Within r2SCAN, orthorhombic PtIrMoV in #47 is found to have an electrons per atom (filled shells, V 3d) of 3.8, a band centre from the Fermi level (filled shells, V 3d) of -2.02 eV, an electrons per atom (filled shells, Mo 4d) of 5.3, a band centre from the Fermi level (filled shells, Mo 4d) of -2.92 eV, an electrons per atom (filled shells, Ir 5d) of 7.9 and a band centre from the Fermi level (filled shells, Ir 5d) of -3.55 eV. Within r2SCAN, rhombohedral PtLi2P in #160 is found to have an electrons per atom (filled shells, Pt 5d) of 9.1, a band centre from the Fermi level (filled shells, Pt 5d) of -3.66 eV, an electrons per atom (filled shells, P 3p) of 4.1 and a band centre from the Fermi level (filled shells, P 3p) of -3.85 eV. Within r2SCAN, tetragonal PtTiZr2 in #123 is found to have an electrons per atom (filled shells, Zr 4d) of 3.1, a band centre from the Fermi level (filled shells, Zr 4d) of -2.05 eV, an electrons per atom (filled shells, Ti 3d) of 2.9, a band centre from the Fermi level (filled shells, Ti 3d) of -1.10 eV, an electrons per atom (filled shells, Pt 5d) of 8.9 and a band centre from the Fermi level (filled shells, Pt 5d) of -4.06 eV. parafransoletite (Ca3Be2(HPO4)2(PO4)2·4H2O) was studied in r2SCAN, where its electrons per atom (filled shells, H 1s) equals 0.4, its band centre from the valence band top (filled shells, H 1s) equals -6.74 eV, its electrons per atom (filled shells, P 3p) equals 1.1, its band centre from the valence band top (filled shells, P 3p) equals -4.95 eV, its electrons per atom (filled shells, O 2p) equals 5.1 and its band centre from the valence band top (filled shells, O 2p) equals -2.88 eV. rhombohedral AgSrSeBr in #166 was studied in r2SCAN+rVV10, where its electrons per atom (filled shells, Ag 4d) equals 9.9, its band centre from the valence band top (filled shells, Ag 4d) equals -3.17 eV, its electrons per atom (filled shells, Se 4p) equals 5.2, its band centre from the valence band top (filled shells, Se 4p) equals -2.18 eV, its electrons per atom (filled shells, Br 4p) equals 5.7 and its band centre from the valence band top (filled shells, Br 4p) equals -2.59 eV. tetragonal Ni4NbAs2 in #136 was studied in r2SCAN, where its electrons per atom (filled shells, As 4p) equals 3.8 and its band centre from the Fermi level (filled shells, As 4p) equals -5.48 eV. monoclinic VAgSrTe3 in #11 was studied in r2SCAN+rVV10, where its electrons per atom (filled shells, Ag 4d) equals 9.9, its band centre from the Fermi level (filled shells, Ag 4d) equals -4.69 eV, its electrons per atom (filled shells, V 3d) equals 3.8, its band centre from the Fermi level (filled shells, V 3d) equals -1.23 eV, its electrons per atom (filled shells, Te 5s) equals 1.8 and its band centre from the Fermi level (filled shells, Te 5s) equals -11.09 eV. monoclinic RuNiAs in #11 was studied in r2SCAN, where its electrons per atom (filled shells, Ni 3d) equals 8.9, its band centre from the Fermi level (filled shells, Ni 3d) equals -2.24 eV, its electrons per atom (filled shells, Ru 4d) equals 7.4, its band centre from the Fermi level (filled shells, Ru 4d) equals -2.47 eV, its electrons per atom (filled shells, As 4s) equals 1.5 and its band centre from the Fermi level (filled shells, As 4s) equals -13.04 eV. Within r2SCAN, Fe2CoPt6 in Fmmm is found to have an electrons per atom (filled shells, Fe 3d) of 6.4, a band centre from the Fermi level (filled shells, Fe 3d) of -3.96 eV, an electrons per atom (filled shells, Co 3d) of 7.6, a band centre from the Fermi level (filled shells, Co 3d) of -2.74 eV, an electrons per atom (filled shells, Pt 5d) of 9.0 and a band centre from the Fermi level (filled shells, Pt 5d) of -3.55 eV. Within r2SCAN+rVV10, monoclinic BiErCl6 in #5 is found to have an electrons per atom (filled shells, Er 5d) of 1.7, an electrons per atom (filled shells, Bi 6s) of 2.0, a band centre from the valence band top (filled shells, Bi 6s) of -8.60 eV, an electrons per atom (filled shells, Bi 6p) of 1.8, an electrons per atom (filled shells, Cl 3p) of 5.4 and a band centre from the valence band top (filled shells, Cl 3p) of -1.62 eV. Within r2SCAN, monoclinic MoZnCa2O6 in #14 is found to have an electrons per atom (filled shells, Zn 3d) of 9.9, a band centre from the valence band top (filled shells, Zn 3d) of -4.16 eV, an electrons per atom (filled shells, Mo 4d) of 3.4, a band centre from the valence band top (filled shells, Mo 4d) of -4.32 eV, an electrons per atom (filled shells, O 2p) of 5.1 and a band centre from the valence band top (filled shells, O 2p) of -2.22 eV. trigonal Ac2AsH2I in #164 was studied in r2SCAN, where its electrons per atom (filled shells, Ac 6d) equals 1.9, its electrons per atom (filled shells, Ac 5f) equals 0.4, its band centre from the valence band top (filled shells, Ac 5f) equals -1.72 eV, its electrons per atom (filled shells, As 4s) equals 1.4, its band centre from the valence band top (filled shells, As 4s) equals -8.80 eV and its electrons per atom (filled shells, As 4p) equals 3.8. Within r2SCAN+rVV10, Ac3SbN2 in Cmcm is found to have an electrons per atom (filled shells, Ac 6d) of 1.6, a band centre from the valence band top (filled shells, Ac 6d) of -2.12 eV, an electrons per atom (filled shells, Ac 5f) of 0.4, a band centre from the valence band top (filled shells, Ac 5f) of -1.94 eV, an electrons per atom (filled shells, Sb 5s) of 1.6 and a band centre from the valence band top (filled shells, Sb 5s) of -7.78 eV. Within r2SCAN, tetragonal Sn4Rh in #142 is found to have an electrons per atom (filled shells, Rh 4d) of 8.5, a band centre from the Fermi level (filled shells, Rh 4d) of -2.74 eV, an electrons per atom (filled shells, Sn 5s) of 1.5, a band centre from the Fermi level (filled shells, Sn 5s) of -7.02 eV, an electrons per atom (filled shells, Sn 5p) of 2.4 and a band centre from the Fermi level (filled shells, Sn 5p) of -3.33 eV. Within r2SCAN, La3Rh2Ga3 in C2/m is found to have an electrons per atom (filled shells, Ga 4s) of 1.2, a band centre from the Fermi level (filled shells, Ga 4s) of -6.25 eV, an electrons per atom (filled shells, Ga 4p) of 2.0 and a band centre from the Fermi level (filled shells, Ga 4p) of -1.94 eV. trigonal PdSb2O6 in #150 was studied in r2SCAN, where its electrons per atom (filled shells, Pd 4d) equals 8.4, its band centre from the Fermi level (filled shells, Pd 4d) equals -2.73 eV, its electrons per atom (filled shells, Sb 5s) equals 0.7, its band centre from the Fermi level (filled shells, Sb 5s) equals -9.90 eV, its electrons per atom (filled shells, Sb 5p) equals 1.1 and its band centre from the Fermi level (filled shells, Sb 5p) equals -6.71 eV. Within r2SCAN, rhombohedral Ta3TiMg4N8 in #166 is found to have an electrons per atom (filled shells, Ti 3d) of 2.4, a band centre from the Fermi level (filled shells, Ti 3d) of -4.16 eV, an electrons per atom (filled shells, Ta 5d) of 3.0, a band centre from the Fermi level (filled shells, Ta 5d) of -5.20 eV, an electrons per atom (filled shells, N 2p) of 4.5 and a band centre from the Fermi level (filled shells, N 2p) of -4.97 eV. orthorhombic ZrCuKTe2Se in #63 was studied in r2SCAN+rVV10, where its electrons per atom (filled shells, Te 5s) equals 1.8, its band centre from the Fermi level (filled shells, Te 5s) equals -11.39 eV, its electrons per atom (filled shells, Te 5p) equals 4.7, its band centre from the Fermi level (filled shells, Te 5p) equals -2.88 eV, its electrons per atom (filled shells, Se 4p) equals 4.8 and its band centre from the Fermi level (filled shells, Se 4p) equals -3.72 eV. Within r2SCAN, trigonal Pd2NaS3 in #164 is found to have an electrons per atom (filled shells, Pd 4d) of 8.8, a band centre from the valence band top (filled shells, Pd 4d) of -2.61 eV, an electrons per atom (filled shells, S 3p) of 4.6 and a band centre from the valence band top (filled shells, S 3p) of -2.65 eV. Within r2SCAN+rVV10, monoclinic ScLaRb2Se4 in #10 is found to have an electrons per atom (filled shells, Rb 4p) of 6.0, a band centre from the valence band top (filled shells, Rb 4p) of -10.58 eV, an electrons per atom (filled shells, La 5d) of 1.8, an electrons per atom (filled shells, La 4f) of 0.2, a band centre from the valence band top (filled shells, La 4f) of -0.87 eV and an electrons per atom (filled shells, Sc 3d) of 1.5. Within r2SCAN+rVV10, orthorhombic Bi2IrBa5 in #62 is found to have an electrons per atom (filled shells, Bi 6p) of 4.9 and a band centre from the Fermi level (filled shells, Bi 6p) of -1.69 eV. triclinic Cu2PbNaCl6 in #1 was studied in r2SCAN+U+rVV10, where its electrons per atom (filled shells, Pb 6s) equals 2.0, its band centre from the Fermi level (filled shells, Pb 6s) equals -7.34 eV, its electrons per atom (filled shells, Pb 6p) equals 1.2, its electrons per atom (filled shells, Cu 3d) equals 9.6, its band centre from the Fermi level (filled shells, Cu 3d) equals -2.97 eV and its electrons per atom (filled shells, Cl 3p) equals 5.6. Within r2SCAN, trigonal Cd2AgK3F9 in #164 is found to have an electrons per atom (filled shells, F 2p) of 5.8 and a band centre from the Fermi level (filled shells, F 2p) of -3.57 eV. Within r2SCAN+rVV10, K2U2ZrSe6 in C2/m is found to have an electrons per atom (filled shells, K 3p) of 6.0, a band centre from the Fermi level (filled shells, K 3p) of -15.01 eV, an electrons per atom (filled shells, U 6d) of 2.1, an electrons per atom (filled shells, U 5f) of 3.1, a band centre from the Fermi level (filled shells, U 5f) of -0.70 eV and an electrons per atom (filled shells, Zr 4d) of 2.7. triclinic C12H16N2O5 in #2 was studied in r2SCAN+rVV10, where its electrons per atom (filled shells, C 2p) equals 2.7, its band centre from the valence band top (filled shells, C 2p) equals -4.81 eV, its electrons per atom (filled shells, H 1s) equals 0.6, its band centre from the valence band top (filled shells, H 1s) equals -5.42 eV, its electrons per atom (filled shells, O 2p) equals 4.7 and its band centre from the valence band top (filled shells, O 2p) equals -3.53 eV. Within r2SCAN, monoclinic AgSi2BO6 in #15 is found to have an electrons per atom (filled shells, O 2p) of 5.1 and a band centre from the valence band top (filled shells, O 2p) of -4.59 eV. Within r2SCAN, Ba6Sr2Cu7CoO24 in Pmm2 is found to have an electrons per atom (filled shells, O 2p) of 5.0 and a band centre from the Fermi level (filled shells, O 2p) of -2.12 eV. MgS in R3m was studied in r2SCAN, where its electrons per atom (filled shells, S 3p) equals 5.5 and its band centre from the valence band top (filled shells, S 3p) equals -1.29 eV. Within r2SCAN+rVV10, Rb11O5I in C2/m is found to have an electrons per atom (filled shells, Rb 4p) of 6.0, a band centre from the valence band top (filled shells, Rb 4p) of -11.33 eV, an electrons per atom (filled shells, O 2p) of 5.4, a band centre from the valence band top (filled shells, O 2p) of -0.44 eV, an electrons per atom (filled shells, I 5p) of 5.7 and a band centre from the valence band top (filled shells, I 5p) of -3.64 eV. La3PtZn3 in Imm2 was studied in r2SCAN, where its electrons per atom (filled shells, Zn 3d) equals 9.9 and its band centre from the Fermi level (filled shells, Zn 3d) equals -7.34 eV. monoclinic AuYSi3 in #10 was studied in r2SCAN, where its electrons per atom (filled shells, Y 4d) equals 2.2, its band centre from the Fermi level (filled shells, Y 4d) equals -3.03 eV, its electrons per atom (filled shells, Au 5d) equals 9.5, its band centre from the Fermi level (filled shells, Au 5d) equals -6.25 eV, its electrons per atom (filled shells, Si 3p) equals 2.9 and its band centre from the Fermi level (filled shells, Si 3p) equals -4.18 eV. trigonal HfLiNaCl6 in #163 was studied in r2SCAN+rVV10, where its electrons per atom (filled shells, Hf 5d) equals 2.4, its electrons per atom (filled shells, Cl 3p) equals 5.5 and its band centre from the valence band top (filled shells, Cl 3p) equals -1.36 eV.